{"compound": "CoTi2S4", "space_group": "C2/m", "method": "r2SCAN+DMFT at 600 K with no U on the anions and a fixed double counting", "DMFT reflectance at 5000 nm [%]": 77}